compound & system & functional & remark & average O–C ICOHP of added O atoms bonded to 1 C and 1 H [eV] & mean ICOBI(O–C) bond order, added O bonded to 1 C and 1 H & mean ICOHP of O–H pairs for added O bonded to 1 C and 1 H [eV] & mean ICOBI bond order per O–H bond for added O bonded to 1 C and 1 H \\
\hline
diamond(100)-(2×1), with one H on each dimer atom, after adsorbing 15.8 O per nm² & 1.01 nm² supercell & r2SCAN+rVV10 & from a provisional projection & -12.81 & 0.99 & -8.89 & 0.67 \\